Simulation summary

With DFT (PBE), we obtain for the (001) surface of CsGaS2-mC16 (C2/c) (8.3 Å film) a CBM depth below vacuum of 2.66 eV.

With DFT (PBEsol), we obtain for the (0001) surface of hexagonal WSi2 (P6222) (4.4 Å film) a mean nearest-neighbour distance of 2.530 Å, a slab thickness d between the centres of the outermost atoms of 2.405 Å and a shortest interatomic contact of 2.530 Å.

With DFT (LDA), we obtain for the (100) surface of Cu3In2AlO6 (C2/m) (14.3 Å film) a CBM depth below vacuum of 5.91 eV.

With DFT (PBE), we obtain for a sheet of ScGaS3 (remark: doubtful) a CBM depth below vacuum of 6.06 eV.